Relaxed structures from a DFT study of Sn on Ti's site at the prismatic ⟨a⟩ edge dislocation in Ti (P63/mmc)

They can include metastable forms and reference structures, such as a clean host or a free molecule. Learned potentials proposed many of the starting structures, and made any amorphous part.

The defect in the dipole's cell (SnTi647), relaxed in PBEsol with the first 426 atoms held:
648
Lattice="39.0903 0 0 1.3669 30.2865 0 0 0 9.1859" pbc="T T T"
Ti 35.373 1.464 0.001
Ti 38.375 1.549 0.001
Ti 2.349 1.72 0.001
Ti 5.351 1.794 0.001
Ti 8.366 1.8 0.001
Ti 11.387 1.804 0.001
Ti 14.396 1.802 0.001
Ti 36.849 3.979 0.001
Ti 0.764 4.079 0.001
Ti 3.854 4.269 0.001
Ti 6.862 4.295 0.001
Ti 9.87 4.295 0.001
Ti 12.877 4.305 0.001
Ti 38.282 6.525 0.001
Ti 2.228 6.642 0.002
Ti 5.391 6.898 0.001
Ti 8.375 6.884 0.002
Ti 11.351 6.891 0.001
Ti 36.578 9 0.001
Ti 39.423 9.109 0.001
Ti 3.113 9.296 0.001
Ti 5.839 9.607 0.001
Ti 8.523 9.632 0
Ti 11.192 9.638 0.001
Ti 37.869 11.627 0.001
Ti 1.561 11.802 0.001
Ti 4.327 12.024 0.001
Ti 7.117 12.158 0
Ti 9.85 12.176 0
Ti 12.583 12.172 0
Ti 36.386 14.142 0.001
Ti 39.161 14.312 0.001
Ti 2.85 14.49 0
Ti 5.649 14.619 0
Ti 14.035 14.642 0
Ti 8.451 14.713 0
Ti 11.234 14.721 0
Ti 34.924 16.655 0.001
Ti 37.693 16.821 0.001
Ti 1.383 16.986 0.001
Ti 4.19 17.102 0
Ti 15.478 17.134 0
Ti 7.008 17.199 0
Ti 12.66 17.216 0
Ti 9.834 17.254 0
Ti 30.769 19.231 0.002
Ti 33.468 19.152 0.001
Ti 36.209 19.306 0.001
Ti 19.756 19.527 0.001
Ti 38.987 19.47 0.001
Ti 2.712 19.585 0
Ti 16.933 19.626 0.001
Ti 5.546 19.679 0
Ti 8.393 19.742 0
Ti 14.098 19.705 0
Ti 11.25 19.751 0
Ti 34.741 21.741 0.002
Ti 24.06 21.888 0.001
Ti 32.104 21.859 0
Ti 37.467 21.936 0.001
Ti 1.205 22.046 0.001
Ti 21.252 21.999 0.001
Ti 4.048 22.139 0
Ti 18.423 22.095 0.001
Ti 6.919 22.209 0
Ti 9.806 22.24 0
Ti 12.693 22.23 0
Ti 15.567 22.177 0
Ti 26.202 24.34 0.001
Ti 35.342 24.343 0.001
Ti 29.25 24.415 0.001
Ti 32.283 24.418 0.001
Ti 23.085 24.453 0.001
Ti 38.474 24.483 0.001
Ti 2.381 24.583 0.001
Ti 17.145 24.63 0.001
Ti 20.098 24.551 0.001
Ti 5.343 24.656 0.001
Ti 8.299 24.703 0.001
Ti 11.252 24.716 0.001
Ti 14.201 24.69 0
Ti 24.738 26.79 0.001
Ti 27.73 26.785 0.001
Ti 30.761 26.802 0.001
Ti 33.795 26.784 0.001
Ti 36.793 26.791 0.001
Ti 21.702 26.948 0.001
Ti 39.858 26.967 0.001
Ti 3.774 27.076 0.001
Ti 6.763 27.138 0.001
Ti 15.732 27.129 0.001
Ti 18.709 27.059 0.001
Ti 9.754 27.17 0.001
Ti 12.748 27.167 0.001
Ti 32.27 29.225 0.001
Ti 35.273 29.254 0.001
Ti 38.268 29.313 0.001
Ti 2.236 29.48 0.001
Ti 20.234 29.476 0.001
Ti 5.241 29.573 0.001
Ti 8.236 29.614 0.001
Ti 11.249 29.623 0.001
Ti 14.257 29.614 0.001
Ti 17.243 29.571 0.001
Ti 33.896 0.686 2.298
Ti 36.899 0.769 2.298
Ti 0.867 0.935 2.298
Ti 3.864 1.004 2.298
Ti 6.856 1.041 2.298
Ti 9.875 1.048 2.298
Ti 12.889 1.037 2.298
Ti 15.872 0.995 2.297
Ti 35.368 3.178 2.298
Ti 38.373 3.281 2.298
Ti 2.346 3.454 2.298
Ti 5.339 3.489 2.298
Ti 8.357 3.471 2.298
Ti 11.383 3.473 2.298
Ti 14.395 3.491 2.297
Ti 36.776 5.669 2.298
Ti 0.678 5.772 2.298
Ti 3.771 5.925 2.298
Ti 6.843 5.861 2.298
Ti 9.865 5.852 2.298
Ti 12.887 5.869 2.298
Ti 38.002 8.199 2.298
Ti 1.756 8.311 2.298
Ti 7.156 8.42 2.299
Ti 9.861 8.409 2.297
Ti 12.566 8.43 2.298
Ti 4.507 8.522 2.297
Ti 36.501 10.655 2.298
Ti 39.325 10.765 2.298
Ti 3.027 10.933 2.298
Ti 8.491 11.031 2.296
Ti 11.216 11.036 2.297
Ti 5.783 11.106 2.297
Ti 37.844 13.247 2.298
Ti 1.539 13.408 2.297
Ti 4.312 13.583 2.297
Ti 7.101 13.678 2.296
Ti 9.845 13.676 2.296
Ti 12.59 13.691 2.296
Ti 36.382 15.738 2.298
Ti 39.16 15.911 2.297
Ti 2.842 16.089 2.297
Ti 5.642 16.208 2.297
Ti 14.029 16.231 2.296
Ti 8.444 16.283 2.297
Ti 11.225 16.29 2.296
Ti 32.136 18.089 2.298
Ti 34.911 18.2 2.297
Ti 37.671 18.414 2.297
Ti 1.352 18.601 2.297
Ti 4.16 18.729 2.297
Ti 18.306 18.656 2.297
Ti 6.988 18.82 2.297
Ti 12.653 18.835 2.297
Ti 15.484 18.76 2.297
Ti 9.82 18.866 2.297
Ti 28.109 20.615 2.298
Ti 30.764 20.632 2.299
Ti 33.42 20.626 2.297
Ti 25.404 20.86 2.297
Ti 36.125 20.921 2.298
Ti 22.653 21.05 2.297
Ti 38.881 21.12 2.297
Ti 2.621 21.239 2.297
Ti 19.839 21.173 2.297
Ti 5.482 21.335 2.297
Ti 16.987 21.277 2.297
Ti 8.358 21.395 2.297
Ti 11.242 21.402 2.297
Ti 14.12 21.357 2.297
Ti 27.789 23.342 2.298
Ti 30.766 23.388 2.298
Ti 33.743 23.352 2.298
Ti 24.649 23.554 2.298
Ti 36.908 23.605 2.297
Ti 21.61 23.662 2.297
Ti 39.953 23.716 2.297
Ti 3.851 23.811 2.297
Ti 15.668 23.847 2.297
Ti 18.626 23.76 2.297
Ti 6.816 23.886 2.297
Ti 9.772 23.919 2.297
Ti 12.721 23.905 2.297
Ti 26.248 25.973 2.297
Ti 29.251 25.974 2.297
Ti 32.269 25.979 2.297
Ti 35.276 25.988 2.297
Ti 23.175 26.125 2.297
Ti 20.179 26.227 2.297
Ti 38.375 26.168 2.297
Ti 2.291 26.268 2.297
Ti 5.279 26.346 2.297
Ti 17.201 26.312 2.297
Ti 8.265 26.399 2.297
Ti 11.247 26.414 2.297
Ti 14.226 26.38 2.297
Ti 30.754 28.475 2.297
Ti 33.778 28.474 2.297
Ti 36.784 28.528 2.297
Ti 21.695 28.668 2.297
Ti 39.85 28.698 2.297
Ti 3.764 28.789 2.297
Ti 6.75 28.849 2.297
Ti 15.731 28.833 2.297
Ti 18.706 28.764 2.297
Ti 9.744 28.885 2.297
Ti 12.745 28.879 2.297
Ti 35.373 1.464 4.594
Ti 38.375 1.549 4.594
Ti 2.349 1.72 4.594
Ti 5.351 1.794 4.594
Ti 8.366 1.8 4.594
Ti 11.387 1.803 4.594
Ti 14.396 1.802 4.594
Ti 36.849 3.979 4.594
Ti 0.764 4.079 4.594
Ti 3.854 4.269 4.594
Ti 6.862 4.295 4.594
Ti 9.87 4.295 4.594
Ti 12.877 4.305 4.594
Ti 38.282 6.525 4.594
Ti 2.228 6.642 4.595
Ti 5.39 6.898 4.594
Ti 8.375 6.884 4.595
Ti 11.351 6.89 4.594
Ti 36.578 9 4.594
Ti 39.423 9.109 4.594
Ti 3.113 9.296 4.594
Ti 5.839 9.607 4.594
Ti 8.523 9.632 4.593
Ti 11.192 9.638 4.594
Ti 37.869 11.626 4.594
Ti 1.561 11.802 4.594
Ti 4.327 12.024 4.593
Ti 7.117 12.158 4.593
Ti 9.85 12.176 4.593
Ti 12.583 12.172 4.593
Ti 36.386 14.142 4.594
Ti 39.161 14.313 4.594
Ti 2.85 14.49 4.593
Ti 5.649 14.619 4.593
Ti 14.035 14.642 4.593
Ti 8.451 14.714 4.593
Ti 11.234 14.721 4.593
Ti 34.924 16.655 4.594
Ti 37.693 16.821 4.594
Ti 1.383 16.986 4.594
Ti 4.19 17.102 4.593
Ti 15.478 17.134 4.593
Ti 7.008 17.199 4.593
Ti 12.66 17.216 4.593
Ti 9.834 17.254 4.593
Ti 30.769 19.231 4.595
Ti 33.469 19.152 4.594
Ti 36.209 19.306 4.594
Ti 19.756 19.527 4.594
Ti 38.987 19.47 4.594
Ti 2.712 19.585 4.593
Ti 16.933 19.626 4.593
Ti 5.546 19.679 4.593
Ti 8.393 19.742 4.593
Ti 14.098 19.705 4.593
Ti 11.25 19.751 4.593
Ti 26.777 21.735 4.591
Ti 34.741 21.741 4.595
Ti 24.06 21.888 4.594
Ti 29.419 21.854 4.593
Ti 32.104 21.858 4.592
Ti 37.467 21.935 4.594
Ti 1.205 22.046 4.594
Ti 21.252 21.999 4.594
Ti 4.048 22.139 4.593
Ti 18.423 22.095 4.593
Ti 6.919 22.209 4.593
Ti 9.806 22.24 4.593
Ti 12.693 22.23 4.593
Ti 15.567 22.177 4.593
Ti 26.202 24.34 4.594
Ti 35.342 24.343 4.594
Ti 29.249 24.415 4.594
Ti 32.283 24.418 4.594
Ti 23.085 24.453 4.594
Ti 38.474 24.483 4.594
Ti 2.381 24.582 4.593
Ti 17.145 24.63 4.593
Ti 20.098 24.551 4.594
Ti 5.343 24.656 4.594
Ti 8.299 24.703 4.593
Ti 11.252 24.716 4.593
Ti 14.201 24.69 4.593
Ti 24.738 26.79 4.594
Ti 27.73 26.785 4.594
Ti 30.761 26.802 4.594
Ti 33.795 26.784 4.594
Ti 36.793 26.791 4.594
Ti 21.702 26.948 4.594
Ti 39.858 26.967 4.594
Ti 3.774 27.076 4.594
Ti 6.763 27.138 4.594
Ti 15.732 27.129 4.594
Ti 18.709 27.059 4.594
Ti 9.754 27.17 4.594
Ti 12.748 27.167 4.594
Ti 32.27 29.225 4.594
Ti 35.273 29.254 4.594
Ti 38.268 29.313 4.594
Ti 2.236 29.48 4.594
Ti 20.234 29.476 4.594
Ti 5.241 29.573 4.594
Ti 8.236 29.614 4.594
Ti 11.249 29.623 4.594
Ti 14.257 29.615 4.594
Ti 17.243 29.571 4.594
Ti 33.896 0.685 6.891
Ti 36.899 0.769 6.89
Ti 0.867 0.935 6.891
Ti 3.864 1.004 6.89
Ti 6.856 1.041 6.891
Ti 9.875 1.048 6.891
Ti 12.889 1.037 6.89
Ti 15.872 0.995 6.89
Ti 35.368 3.178 6.891
Ti 38.373 3.281 6.891
Ti 2.346 3.454 6.891
Ti 5.339 3.489 6.891
Ti 8.357 3.471 6.891
Ti 11.383 3.473 6.891
Ti 14.395 3.491 6.89
Ti 36.776 5.669 6.891
Ti 0.678 5.773 6.891
Ti 3.771 5.925 6.891
Ti 6.843 5.861 6.89
Ti 9.865 5.852 6.891
Ti 12.887 5.869 6.891
Ti 38.002 8.199 6.891
Ti 1.756 8.311 6.891
Ti 7.156 8.42 6.893
Ti 9.861 8.409 6.89
Ti 12.566 8.43 6.89
Ti 4.507 8.522 6.89
Ti 36.501 10.655 6.891
Ti 39.325 10.765 6.891
Ti 3.027 10.933 6.891
Ti 8.491 11.031 6.889
Ti 11.216 11.037 6.89
Ti 5.783 11.106 6.89
Ti 37.844 13.247 6.891
Ti 1.539 13.408 6.89
Ti 4.312 13.583 6.89
Ti 7.101 13.678 6.889
Ti 9.845 13.676 6.89
Ti 12.59 13.691 6.889
Ti 36.382 15.738 6.891
Ti 39.16 15.911 6.89
Ti 2.842 16.089 6.89
Ti 5.642 16.209 6.89
Ti 14.029 16.231 6.89
Ti 8.444 16.283 6.89
Ti 11.226 16.29 6.89
Ti 32.136 18.089 6.891
Ti 34.912 18.2 6.89
Ti 37.67 18.414 6.89
Ti 1.352 18.601 6.89
Ti 4.16 18.729 6.89
Ti 18.306 18.656 6.89
Ti 6.988 18.82 6.89
Ti 12.653 18.835 6.89
Ti 15.484 18.76 6.89
Ti 9.82 18.866 6.89
Ti 28.108 20.614 6.891
Ti 30.764 20.632 6.891
Ti 33.42 20.626 6.89
Ti 25.404 20.861 6.89
Ti 36.125 20.92 6.891
Ti 22.653 21.05 6.89
Ti 38.881 21.12 6.891
Ti 2.621 21.239 6.89
Ti 19.839 21.173 6.89
Ti 5.482 21.335 6.89
Ti 16.987 21.277 6.89
Ti 8.358 21.395 6.89
Ti 11.242 21.402 6.89
Ti 14.12 21.357 6.89
Ti 27.79 23.342 6.891
Ti 30.766 23.387 6.891
Ti 33.743 23.352 6.891
Ti 24.649 23.554 6.891
Ti 36.907 23.605 6.89
Ti 21.61 23.662 6.89
Ti 39.953 23.716 6.89
Ti 3.851 23.811 6.89
Ti 15.668 23.847 6.89
Ti 18.626 23.76 6.89
Ti 6.816 23.886 6.89
Ti 9.772 23.919 6.89
Ti 12.721 23.905 6.89
Ti 26.248 25.973 6.89
Ti 29.251 25.974 6.89
Ti 32.269 25.979 6.89
Ti 35.276 25.987 6.89
Ti 23.175 26.124 6.89
Ti 20.179 26.227 6.89
Ti 38.375 26.168 6.89
Ti 2.291 26.268 6.89
Ti 5.279 26.346 6.89
Ti 17.201 26.312 6.89
Ti 8.265 26.399 6.89
Ti 11.247 26.414 6.89
Ti 14.226 26.38 6.89
Ti 30.754 28.475 6.89
Ti 33.778 28.474 6.89
Ti 36.784 28.528 6.89
Ti 21.695 28.668 6.89
Ti 39.85 28.698 6.89
Ti 3.764 28.789 6.89
Ti 6.75 28.849 6.89
Ti 15.731 28.832 6.89
Ti 18.706 28.764 6.89
Ti 9.744 28.885 6.89
Ti 12.745 28.879 6.89
Ti 26.777 21.735 9.185
Ti 29.419 21.854 9.185
Ti 26.391 1.408 0.001
Ti 29.385 1.39 0.001
Ti 32.385 1.413 0.001
Ti 23.409 1.47 0.001
Ti 20.425 1.572 0.001
Ti 17.387 1.732 0.001
Ti 24.91 3.912 0.001
Ti 27.902 3.872 0.001
Ti 30.867 3.87 0.001
Ti 33.858 3.911 0.001
Ti 21.93 4.009 0.001
Ti 18.953 4.114 0.001
Ti 15.882 4.29 0.001
Ti 26.41 6.368 0.001
Ti 29.362 6.376 0.002
Ti 32.33 6.378 0.001
Ti 35.3 6.435 0.001
Ti 23.491 6.452 0.001
Ti 20.524 6.583 0.001
Ti 17.486 6.688 0.001
Ti 14.336 6.917 0.001
Ti 27.959 8.928 0.002
Ti 30.831 8.877 0.002
Ti 33.708 8.912 0.001
Sn 25.07 8.954 0.002
Ti 22.199 9.094 0.001
Ti 19.376 9.168 0.001
Ti 16.605 9.341 0.001
Ti 13.875 9.625 0.001
Ti 29.399 11.435 0.001
Ti 32.234 11.435 0.001
Ti 26.577 11.48 0.001
Ti 35.059 11.508 0.001
Ti 23.709 11.58 0.002
Ti 20.912 11.72 0.001
Ti 18.131 11.869 0.001
Ti 15.367 12.057 0.001
Ti 27.993 14.023 0.001
Ti 30.795 13.975 0.002
Ti 33.589 14.034 0.001
Ti 25.189 14.093 0.002
Ti 22.398 14.245 0.001
Ti 19.614 14.387 0.001
Ti 16.832 14.534 0.001
Ti 26.634 16.625 0.002
Ti 29.409 16.566 0.002
Ti 32.144 16.577 0.002
Ti 23.857 16.758 0.001
Ti 21.084 16.902 0.001
Ti 18.287 17.037 0.001
Ti 28.066 19.148 0.002
Ti 25.329 19.26 0.001
Ti 22.558 19.406 0.001
Ti 29.247 29.223 0.001
Ti 23.261 29.317 0.001
Ti 26.246 29.254 0.001
Ti 27.877 0.649 2.297
Ti 24.876 0.679 2.3
Ti 30.894 0.656 2.297
Ti 21.881 0.759 2.296
Ti 18.853 0.92 2.296
Ti 26.391 3.113 2.295
Ti 29.378 3.104 2.301
Ti 32.373 3.128 2.298
Ti 23.396 3.17 2.297
Ti 20.412 3.29 2.3
Ti 17.379 3.456 2.297
Ti 24.943 5.574 2.328
Ti 27.89 5.569 2.3
Ti 30.847 5.571 2.294
Ti 33.809 5.605 2.298
Ti 22.006 5.689 2.3
Ti 19.027 5.797 2.292
Ti 15.953 5.939 2.298
Ti 23.626 8.124 2.333
Ti 26.507 8.066 2.33
Ti 29.375 8.052 2.3
Ti 32.265 8.056 2.301
Ti 35.148 8.11 2.297
Ti 20.794 8.246 2.3
Ti 17.963 8.35 2.301
Ti 15.214 8.543 2.296
Ti 30.819 10.54 2.296
Ti 25.104 10.613 2.329
Ti 27.988 10.572 2.328
Ti 33.666 10.571 2.297
Ti 22.242 10.736 2.329
Ti 19.455 10.829 2.293
Ti 16.676 10.975 2.296
Ti 13.922 11.124 2.297
Ti 26.551 13.096 2.298
Ti 29.382 13.051 2.298
Ti 32.214 13.053 2.3
Ti 35.034 13.135 2.297
Ti 23.737 13.195 2.297
Ti 20.932 13.335 2.297
Ti 18.155 13.469 2.299
Ti 15.38 13.615 2.296
Ti 30.784 15.546 2.297
Ti 27.979 15.593 2.301
Ti 33.585 15.617 2.297
Ti 25.184 15.693 2.295
Ti 22.4 15.837 2.301
Ti 19.618 15.996 2.296
Ti 16.835 16.133 2.296
Ti 29.407 18.083 2.298
Ti 26.638 18.166 2.298
Ti 23.876 18.345 2.298
Ti 21.103 18.517 2.297
Ti 24.735 28.513 2.297
Ti 27.734 28.468 2.297
Ti 26.398 1.408 4.594
Ti 29.386 1.385 4.594
Ti 32.383 1.412 4.594
Ti 23.403 1.468 4.594
Ti 20.424 1.569 4.594
Ti 17.389 1.732 4.594
Ti 24.914 3.894 4.594
Ti 27.882 3.876 4.594
Ti 30.87 3.873 4.595
Ti 33.861 3.91 4.594
Ti 21.943 4.01 4.594
Ti 18.948 4.12 4.594
Ti 15.879 4.288 4.594
Ti 26.427 6.396 4.594
Ti 29.369 6.367 4.594
Ti 32.328 6.374 4.594
Ti 35.3 6.436 4.594
Ti 23.47 6.466 4.594
Ti 20.508 6.578 4.594
Ti 17.49 6.682 4.594
Ti 14.334 6.918 4.594
Ti 27.94 8.896 4.595
Ti 30.819 8.885 4.595
Ti 33.711 8.913 4.594
Ti 25.073 8.956 4.595
Ti 22.22 9.06 4.595
Ti 19.389 9.187 4.594
Ti 16.601 9.342 4.594
Ti 13.876 9.625 4.593
Ti 29.413 11.437 4.594
Ti 32.237 11.43 4.594
Ti 26.556 11.487 4.595
Ti 35.058 11.509 4.594
Ti 23.729 11.589 4.594
Ti 20.897 11.725 4.594
Ti 18.13 11.864 4.594
Ti 15.368 12.058 4.593
Ti 27.993 14.006 4.595
Ti 30.794 13.981 4.594
Ti 33.591 14.036 4.594
Ti 25.19 14.104 4.594
Ti 22.401 14.226 4.595
Ti 19.617 14.395 4.594
Ti 16.83 14.535 4.593
Ti 26.63 16.625 4.595
Ti 29.411 16.567 4.595
Ti 32.145 16.576 4.595
Ti 23.861 16.757 4.594
Ti 21.081 16.903 4.594
Ti 18.287 17.036 4.594
Ti 28.066 19.148 4.595
Ti 25.329 19.262 4.594
Ti 22.557 19.405 4.594
Ti 29.246 29.223 4.594
Ti 23.262 29.316 4.594
Ti 26.247 29.25 4.594
Ti 27.877 0.649 6.892
Ti 24.876 0.679 6.888
Ti 30.894 0.656 6.891
Ti 21.881 0.759 6.891
Ti 18.852 0.92 6.891
Ti 26.391 3.113 6.894
Ti 29.378 3.103 6.887
Ti 32.373 3.128 6.891
Ti 23.396 3.17 6.892
Ti 20.412 3.29 6.888
Ti 17.379 3.456 6.89
Ti 24.943 5.573 6.861
Ti 27.891 5.569 6.888
Ti 30.846 5.571 6.894
Ti 33.809 5.605 6.89
Ti 22.005 5.689 6.888
Ti 19.027 5.797 6.895
Ti 15.953 5.94 6.89
Ti 23.627 8.123 6.858
Ti 26.506 8.065 6.859
Ti 29.375 8.051 6.889
Ti 32.265 8.056 6.888
Ti 35.148 8.11 6.892
Ti 20.793 8.246 6.888
Ti 17.963 8.35 6.886
Ti 15.214 8.543 6.892
Ti 30.819 10.54 6.893
Ti 25.102 10.612 6.859
Ti 27.988 10.571 6.861
Ti 33.666 10.571 6.892
Ti 22.242 10.737 6.859
Ti 19.455 10.829 6.894
Ti 16.676 10.975 6.89
Ti 13.922 11.124 6.889
Ti 26.551 13.097 6.892
Ti 29.382 13.051 6.891
Ti 32.214 13.053 6.889
Ti 35.034 13.135 6.891
Ti 23.737 13.194 6.892
Ti 20.932 13.336 6.891
Ti 18.155 13.47 6.888
Ti 15.38 13.615 6.89
Ti 30.784 15.546 6.892
Ti 27.979 15.592 6.888
Ti 33.585 15.617 6.891
Ti 25.184 15.693 6.894
Ti 22.4 15.836 6.887
Ti 19.618 15.996 6.892
Ti 16.834 16.133 6.89
Ti 29.407 18.083 6.891
Ti 26.638 18.165 6.891
Ti 23.876 18.345 6.89
Ti 21.103 18.517 6.891
Ti 24.734 28.513 6.89
Ti 27.734 28.468 6.891

The defect in the perfect supercell (SnTi255), relaxed in PBEsol with the first 38 atoms held:
256
Lattice="23.2114 0 0 11.6057 20.1017 0 0 0 9.1859" pbc="T T T"
Ti 11.606 1.675 0
Ti 11.606 6.701 0
Ti 10.155 9.213 0
Ti 13.056 9.213 0
Ti 17.409 11.726 0
Ti 29.014 11.726 0
Ti 21.761 14.239 0
Ti 24.662 14.239 0
Ti 23.212 16.751 0
Ti 11.606 3.35 2.297
Ti 11.606 8.376 2.297
Ti 7.254 10.888 2.297
Ti 15.958 10.888 2.297
Ti 20.31 13.401 2.297
Ti 23.212 13.401 2.297
Ti 26.113 13.401 2.297
Ti 21.761 15.914 2.297
Ti 24.662 15.914 2.297
Ti 23.212 18.427 2.297
Ti 11.606 1.675 4.593
Ti 11.606 6.701 4.593
Ti 10.155 9.213 4.593
Ti 13.056 9.213 4.593
Ti 17.409 11.726 4.593
Ti 29.014 11.726 4.593
Ti 21.761 14.239 4.593
Ti 24.662 14.239 4.593
Ti 23.212 16.751 4.593
Ti 11.606 3.35 6.889
Ti 11.606 8.376 6.889
Ti 7.254 10.888 6.889
Ti 15.958 10.888 6.889
Ti 20.31 13.401 6.889
Ti 23.212 13.401 6.889
Ti 26.113 13.401 6.889
Ti 21.761 15.914 6.889
Ti 24.662 15.914 6.889
Ti 23.212 18.427 6.889
Ti 2.916 1.705 0.003
Ti 5.809 1.675 0.001
Ti 8.702 1.674 0.001
Ti 14.511 1.675 0
Ti 17.404 1.676 0
Sn 23.211 1.675 0
Ti 4.373 4.199 0.001
Ti 7.263 4.192 0.001
Ti 10.159 4.187 0
Ti 13.055 4.188 0
Ti 15.95 4.193 0
Ti 18.841 4.2 0
Ti 21.731 4.186 0.001
Ti 24.696 4.186 0.002
Ti 5.811 6.707 0.001
Ti 8.707 6.702 0
Ti 14.505 6.703 0
Ti 17.401 6.707 0
Ti 20.308 6.705 0.001
Ti 23.212 6.684 0.001
Ti 26.116 6.706 0.001
Ti 7.255 9.217 0
Ti 15.958 9.217 0
Ti 18.863 9.212 0
Ti 21.762 9.207 0
Ti 24.662 9.207 0.001
Ti 27.562 9.212 0.001
Ti 8.703 11.724 0
Ti 11.606 11.723 0
Ti 14.511 11.723 0
Ti 20.311 11.726 0
Ti 23.212 11.725 0
Ti 26.113 11.726 0
Ti 10.156 14.229 0
Ti 13.058 14.229 0
Ti 15.959 14.242 0
Ti 18.86 14.24 0
Ti 27.565 14.241 0
Ti 30.467 14.242 0
Ti 11.607 16.729 0
Ti 14.511 16.746 0.001
Ti 31.914 16.747 0
Ti 17.404 16.756 0
Ti 20.309 16.753 0
Ti 26.116 16.753 0
Ti 29.021 16.756 0
Ti 13.039 19.237 0.001
Ti 15.944 19.273 0.001
Ti 18.855 19.267 0.001
Ti 21.761 19.264 0
Ti 24.665 19.264 0
Ti 27.571 19.268 0
Ti 30.482 19.274 -0.001
Ti 1.456 0.832 2.332
Ti 4.348 0.844 2.3
Ti 7.252 0.836 2.299
Ti 10.154 0.836 2.296
Ti 13.056 0.837 2.296
Ti 15.957 0.837 2.299
Ti 18.861 0.845 2.298
Ti 21.75 0.832 2.33
Ti 8.709 3.35 2.297
Ti 2.942 3.374 2.324
Ti 5.819 3.354 2.297
Ti 14.501 3.351 2.295
Ti 17.391 3.355 2.296
Ti 20.267 3.375 2.321
Ti 23.211 3.357 2.331
Ti 4.363 5.874 2.297
Ti 7.256 5.864 2.299
Ti 10.155 5.863 2.296
Ti 13.054 5.862 2.296
Ti 15.953 5.865 2.298
Ti 18.846 5.874 2.297
Ti 21.756 5.857 2.299
Ti 24.665 5.856 2.299
Ti 5.805 8.38 2.296
Ti 8.704 8.375 2.296
Ti 14.506 8.376 2.296
Ti 17.405 8.38 2.295
Ti 20.31 8.375 2.299
Ti 23.21 8.369 2.295
Ti 26.111 8.374 2.299
Ti 10.154 10.887 2.296
Ti 13.056 10.887 2.296
Ti 18.859 10.889 2.296
Ti 21.761 10.885 2.296
Ti 24.661 10.885 2.297
Ti 27.562 10.888 2.296
Ti 8.702 13.396 2.296
Ti 11.605 13.396 2.298
Ti 14.51 13.396 2.295
Ti 17.409 13.4 2.296
Ti 29.013 13.4 2.296
Ti 10.15 15.896 2.296
Ti 13.059 15.896 2.296
Ti 15.957 15.913 2.299
Ti 18.857 15.916 2.296
Ti 27.566 15.915 2.297
Ti 30.464 15.914 2.299
Ti 11.605 18.377 2.321
Ti 14.5 18.424 2.299
Ti 17.402 18.429 2.295
Ti 20.307 18.427 2.297
Ti 26.116 18.427 2.297
Ti 29.019 18.429 2.294
Ti 31.923 18.425 2.298
Ti 2.903 1.677 4.595
Ti 5.798 1.681 4.594
Ti 8.705 1.675 4.593
Ti 14.508 1.677 4.593
Ti 17.414 1.682 4.593
Ti 20.31 1.678 4.592
Ti 23.213 1.675 4.594
Ti 4.382 4.205 4.593
Ti 7.266 4.189 4.593
Ti 10.159 4.188 4.593
Ti 13.055 4.189 4.593
Ti 15.947 4.19 4.593
Ti 18.831 4.205 4.593
Ti 21.76 4.189 4.592
Ti 24.664 4.189 4.596
Ti 5.81 6.711 4.593
Ti 8.71 6.703 4.593
Ti 14.503 6.704 4.593
Ti 17.403 6.711 4.593
Ti 20.308 6.694 4.593
Ti 23.212 6.691 4.594
Ti 26.116 6.694 4.594
Ti 7.256 9.216 4.593
Ti 15.957 9.216 4.593
Ti 18.859 9.214 4.593
Ti 21.765 9.21 4.593
Ti 24.659 9.209 4.593
Ti 27.564 9.213 4.593
Ti 8.704 11.724 4.593
Ti 11.606 11.72 4.593
Ti 14.509 11.723 4.593
Ti 20.311 11.725 4.593
Ti 23.212 11.726 4.593
Ti 26.113 11.725 4.593
Ti 10.151 14.229 4.593
Ti 13.063 14.228 4.593
Ti 15.959 14.238 4.593
Ti 18.859 14.24 4.593
Ti 27.566 14.241 4.593
Ti 30.467 14.239 4.593
Ti 11.607 16.718 4.593
Ti 14.5 16.753 4.593
Ti 17.407 16.757 4.593
Ti 20.311 16.751 4.593
Ti 26.114 16.752 4.593
Ti 29.018 16.758 4.593
Ti 31.925 16.753 4.593
Ti 13.058 19.262 4.593
Ti 15.95 19.269 4.594
Ti 18.855 19.264 4.593
Ti 21.76 19.265 4.593
Ti 24.666 19.265 4.593
Ti 27.571 19.264 4.593
Ti 30.476 19.27 4.592
Ti 33.369 19.262 4.592
Ti 1.458 0.831 6.855
Ti 4.347 0.844 6.889
Ti 7.252 0.837 6.888
Ti 10.154 0.837 6.89
Ti 13.056 0.837 6.89
Ti 15.957 0.837 6.887
Ti 18.861 0.844 6.887
Ti 21.752 0.832 6.855
Ti 2.943 3.374 6.865
Ti 5.818 3.355 6.891
Ti 8.709 3.35 6.891
Ti 14.501 3.35 6.89
Ti 17.392 3.355 6.89
Ti 20.268 3.375 6.864
Ti 23.21 3.359 6.854
Ti 4.363 5.873 6.89
Ti 7.256 5.864 6.888
Ti 10.155 5.862 6.89
Ti 13.055 5.863 6.89
Ti 15.953 5.865 6.888
Ti 18.846 5.874 6.891
Ti 21.755 5.856 6.888
Ti 24.665 5.856 6.889
Ti 5.805 8.38 6.891
Ti 8.704 8.375 6.89
Ti 14.506 8.376 6.89
Ti 17.405 8.38 6.891
Ti 20.31 8.374 6.888
Ti 23.211 8.369 6.892
Ti 26.111 8.374 6.888
Ti 10.154 10.887 6.89
Ti 13.057 10.887 6.89
Ti 18.86 10.889 6.89
Ti 21.761 10.885 6.89
Ti 24.661 10.885 6.89
Ti 27.562 10.888 6.89
Ti 8.701 13.396 6.89
Ti 11.605 13.396 6.888
Ti 14.51 13.396 6.891
Ti 17.409 13.401 6.89
Ti 29.013 13.4 6.89
Ti 10.15 15.897 6.89
Ti 13.059 15.896 6.891
Ti 15.957 15.914 6.888
Ti 18.857 15.915 6.89
Ti 27.565 15.916 6.889
Ti 30.464 15.913 6.887
Ti 11.605 18.378 6.864
Ti 14.499 18.424 6.888
Ti 17.403 18.429 6.892
Ti 20.307 18.427 6.89
Ti 26.116 18.427 6.889
Ti 29.02 18.43 6.892
Ti 31.922 18.425 6.887
Ti 20.296 1.705 9.184
Ti 33.386 19.237 9.185
